According to r2SCAN meta-GGA, rhombohedral Pb3SnSTe3 [#160] has a m_h* (harmonic average over directions) of 0.126 m_e.
According to TASK, tetragonal Hf2PtNiGe2 [#115] has a m_h* (harmonic average over directions) of 0.362 m_e.
At the optB86b-vdW level, monoclinic K2TeBr4I2 [#12] shows a m_h* (harmonic average over directions) of 1.233 m_e.
According to GGA-PBEsol, Sr2CaSSe2 [C2/c] has a m_h* (harmonic average over directions) of 0.460 m_e, a G_H of 32.26 GPa, an E_Hill of 79.57 GPa, a highest phonon frequency at q = 0 for the cell used in the calculation of 227.9 1/cm, an alloy formation enthalpy from the Immm parent compounds Sr3SSe2 and Ca3SSe2 of 12.68 meV/atom and a ν_VRH of 0.233.
According to r2SCAN+rVV10, Cs2PbZn2Se3S [Cm] has a m_h* (harmonic average over directions) of 0.992 m_e.
At the GGA-PBEsol level, triclinic MgCd5S4Te2 [#1] (remark: doubtful) shows a m_h* (harmonic average over directions) of 0.590 m_e.
According to DFT-LDA, tetragonal K2PdH2 [#139] has a m_h* (harmonic average over directions) of 1.174 m_e.
At the EV93 level, Cu2ZnCl4 [I-42m] shows a m_h* (harmonic average over directions) of 2.119 m_e.
At the r2SCAN+rVV10 level, NiSe6Br2 [P-1] shows a m_h* (harmonic average over directions) of 1.375 m_e.
According to DFT-LDA, cubic Cs2AgBiBr6 [#225] (pressure: 1 GPa) has a m_h* (harmonic average over directions) of 0.341 m_e.
According to GGA-PBEsol, rhombohedral Sr2CuO2Cl [#166] (remark: doubtful) has a m_h* (harmonic average over directions) of 8.049 m_e.
According to r2SCAN meta-GGA, tetragonal HfSeH2 [#107] has a m_h* (harmonic average over directions) of 0.283 m_e.